Calculated properties

crystal, symmetry, system, method, result, expt.
Mg2ZrRh4Ge, P4/mmm, -, DFT (r2SCAN), "bare plasma frequency ωpl 3.43 eV; rms band velocity at the Fermi level 5.35 ×10⁵ m/s; resistivity–mean free path product (ρλ) 25.0 ×10⁻¹⁶ Ω m²; ωp,min 3.32 eV; highest plasma frequency ωp in any direction 3.64 eV; ρ0λ along the best axis 19.8 ×10⁻¹⁶ Ω m²", -
La6Ir3Au2, C2/m, -, DFT (r2SCAN), average partial charge on lanthanum by Bader partitioning 1.38 e; average partial charge on iridium by Bader partitioning -1.89 e; average partial charge on gold by Bader partitioning -1.32 e, -
C8H10FeN4O6S2, P-1, -, r2SCAN+rVV10, per-atom electron population of the occupied N(2p) states 3.0; occupied N 2p band centre relative to the VBM -7.20 eV; per-atom electron population of the occupied H(1s) states 0.4; occupied H 1s band centre relative to the VBM -9.07 eV; per-atom electron population of the occupied S(3p) states 4.4; occupied S 3p band centre relative to the VBM -3.24 eV, -
Fr2CrS2, Ibam, -, r2SCAN+rVV10, density-of-states mass of conduction electrons 9.2 m_e; effective DOS Nc (T = 300 K) 7e+20 per cm³; ΔE to next CB (same spin) 0.47 eV; effective hole mass 7.4 m_e; hole density-of-states effective mass 7.9 m_e; effective density of states for holes at room temperature 5.5e+20 per cm³, -
Cu2ZnSnSeS3, P1, -, DFT (r2SCAN), average partial charge on copper by Bader partitioning 0.51 e; average partial charge on zinc by Bader partitioning 0.91 e; average partial charge on tin by Bader partitioning 1.45 e; average partial charge on selenium by Bader partitioning -0.72 e; average partial charge on sulfur by Bader partitioning -0.88 e, -
Ca3YCo8P8, P4/mmm, -, DFT (r2SCAN), ΔEf -0.90 eV/atom, -
LaOs2, P63/mmc, -, DFT (r2SCAN), absorption cross section per unit volume of a small sphere in water from 400 to 700 nm 11 μm²/μm³; absorption cross section per unit volume of a small sphere in water from 700 to 1350 nm 3.2 μm²/μm³, -
Ti3Zn, Pmmn, -, DFT (r2SCAN), distance between nearest titanium atoms 2.73 Å; first-neighbor distance r(Ti–Zn) 2.77 Å, -
FrCl4F, C2/m, -, r2SCAN+rVV10, electron effective mass 0.70 m_e, -
In2WO6, Pnnm, -, DFT (r2SCAN), mean atomic volume 13.3 Å³/atom, -
MnFeAlB2, Amm2, -, DFT (r2SCAN), ΔEf -0.36 eV/atom, -
Na3Ca2NpS6, C2/m, 237Np Mössbauer spectroscopy, DFT (r2SCAN), neptunium isomer shift referenced to NpAl2 -20 mm/s, -
Na2CoCl4, Pnma, -, r2SCAN+U, largest spin magnetic moment in an atom-centered sphere 2.59 Bohr magnetons; total energy of the lowest non-AM ordering minus that of the lowest AM ordering -0.4 meV per magnetic atom, -
Mg2Al7, P-31m, -, DFT (r2SCAN), real part of the dielectric function at 633 nm -44; imaginary part of the dielectric constant at a wavelength of 633 nm 24, -
NaMg(SO4)F·2H2O, P21/m, -, r2SCAN shifted to the HSE06 gap, static index of refraction (electronic only) 1.50; high-frequency dielectric constant 2.26; real refractive index (589 nm) 1.51; double refraction at long wavelengths 0.008; birefringence (λ = 589 nm) 0.008; constringence 91, "refractive index 1.476 (uklonskovite, at 589 nm, least principal value)"
HfNi2Sn2, P4/nmm, -, DFT (r2SCAN), first-neighbor distance r(Ni–Sn) 2.39 Å; first-neighbor distance r(Hf–Ni) 2.96 Å, -